We ran HSE06 on La on Zr's site next to Y on Zr's site in monoclinic ZrO2 (P21/c) (in its lowest form at each charge) (remark: not checked against measurements) and found that its change in formation energy at a hydrostatic volume change of -1.5% (charge 0) is 347 meV, its change in formation energy at a hydrostatic volume change of +1.5% (charge 0) is -382 meV, its change in formation energy at -2% biaxial strain in the (001) plane (charge 0) is 571 meV, its change in formation energy at +2% biaxial strain in the (001) plane (charge 0) is -656 meV, its change in formation energy at -1% strain under uniaxial stress along [100] (charge 0) is 60 meV and its change in formation energy at +1% strain under uniaxial stress along [100] (charge 0) is -77 meV. We ran HSE06 on the Mg_Si-Oᵢ associate in 4H-SiC (P6₃mc) (4H polytype, charge -1, spin 1/2, on the quasi-cubic site of Si, about Cs symmetry, nucleus: Mg with 1 O at 1.94 Å and 4 C at 2.05 to 2.34 Å, part of the defect, 2.34 Å from the atom with the most spin) and found that its quadrupole coupling eQVzz/h of ²⁵Mg is 19.1 MHz, its field-gradient asymmetry η is 0.11, its net spin on the atom (in its Voronoi cell) is 0.020 electrons, its net s spin on the atom (in its PAW sphere) is -0.001 electrons, its net p spin on the atom (in its PAW sphere) is -0.001 electrons and its net d spin on the atom (in its PAW sphere) is 0.006 electrons. We ran RPBE//rev-vdW-DF2 on the reaction CH3C(CH2)C(CH3)CH3* → dmbd* + H* on Al/Ru-terminated RuAl(110) (dmbd: 2,3-dimethylbutadiene) (remark: not checked against measurements) and found that its reaction energy (each species adsorbed separately) is -0.42 eV. When the band of the wag of CH2 bonded to C and N (2 modes per cell) at the reacting site after the step O-H* + SiMe3(NC4H8) → O-SiMe2(NC4H8)* + CH4 on low-cristobalite SiO₂(101) (single-silanol coverage: 4.9 nm⁻²) (in-plane cell area of 1.6 nm²) is calculated with rev-vdW-DF2 (remark: such values missed their lab check in r2SCAN+rVV10; the product may have lower forms), the harmonic wavenumber (intensity-weighted mean) is 1327 cm-1. We ran r2SCAN+rVV10 on rev-vdW-DF2 geometries on an ordered monolayer of the carboxylic acid C7H5F9O2 (R-COOH → RCOO* + ½ H2, R = 1H,1H,2H,2H-perfluorohexyl) on Au(111) (clean surface) (remark: this kind of calculation missed its lab check; without the herringbone reconstruction) and found that its packing density with the lowest energy per molecule (out of 2.29, 2.75 and 3.43) is 2.29 molecules/nm². We ran r2SCAN+rVV10 on wurtzite-type GaN substituted with magnesium on 18.8% of the cation sites and compensating nitrogen vacancies on 6.25% of the nitrogen sites (zero pressure, one Ga₃₉Mg₉N₄₅ SQS) and found that its mean Bader charge of N is -1.75 e. When an In atom (bonded to 6 O; 3.13 Å from the defect) at interstitial H (charge -1; as a hydroxyl; nearest metals Zn at 2.4 Å, Zn at 2.6 Å, Ga at 2.7 Å, In at 2.7 Å and In at 3.0 Å) in amorphous In-Ga-Zn-O (In:Ga:Zn = 3:2:1) is calculated with HSE06 on r2SCAN geometries (remark: such values missed their lab check, which had only other elements; a learned potential made the glass; metals trap two of the electrons, and in HSE06 such forms are almost never as stable as charge +1; includes a lasting rearrangement of the glass), the quadrupole coupling C_Q of ¹¹⁵In is 222 MHz. We ran r2SCAN on an additional N atom in a-Ta₅₀Si₂₀N₃₀ (most favorable site in a single supercell, 1.95, 2.08, 2.16 and 2.17 Å from nearby Ta atoms, zero-point energy not included) (remark: not checked against measurements; the glass itself settled at a site, which makes this unsure; a learned potential made the glass) and found that its solution energy at the most stable site (per atom, from N2 gas) is -1.70 eV.